Crystal; Symmetry; System; Functional; Remark; Result; experiment
Na4 Se4 Sn1; P-42_1c; (0 0 1) face, 14.5 Å thick film; HSE12; -; calculated bandgap 2.86 eV; bulk Na4 Se4 Sn1 (tetragonal): band gap 2.17 eV (single crystal)
Ga2 Mg1 Zr1; P4/mmm; neutral Ga-site vacancy, 32-atom supercell, elemental reference states; HSE06; doubtful: it includes the strain energy of another functional's geometry; defect formation enthalpy ΔH_f 1.63 eV; -
As1 Ba1 Sb1; P3m1; -; PET-OMAD-S (machine-learned potential); doubtful; formation energy per atom -0.71 eV per atom; -
Al1 Ir8; I4/mmm; -; TM; doubtful: it includes the strain energy of another functional's geometry; formation energy per atom -0.10 eV per atom; -
calcium orthovanadate; C2/m; Te substitutional on Ca (site 2 of 2), 1 in every 12 substituted; r2SCAN+rVV10; -; cell spin magnetic moment 2 Bohr magnetons; -
Ca3 S1 Te2; P6_3/mmc; -; LDA; -; calculated E_g^dir 2.172 eV; -
In2 Mg4 N1; I4_1/amd; (1 1 0) face, 4.6 Å thick film; LDA; -; average DOS within approximately ±0.2 eV of the Fermi level 0.355 states/eV per atom; -
ordered In0.2Al0.8As0.4Sb0.6; Cm; -; r2SCAN; -; calculated bandgap 1.16 eV; -